Simulation summary

* Tl3WO3F3 (R3), at 8 GPa: HSE06 me* 0.59 m0